Simulation summary

| compound | symmetry | functional | remark | result |
|---|---|---|---|---|
| LiNdTi2O6 | Pmc21 | r2SCAN | 4f moments left out | extraction voltage of the most weakly bound Li atom 5.15 V; volume occupied by the most loosely bound lithium atom -1.4 Å3; binding energy of the most weakly bound Li atom 5.15 eV; change in total magnetization of the cell upon extraction of one lithium atom 1 μ_B |
| Li3Sc(BO3)2 | P2_1/c, no. 14 | r2SCAN | may include the filling of a band | extraction voltage of the most weakly bound Li atom 5.03 V; binding energy of the most weakly bound Li atom 5.03 eV |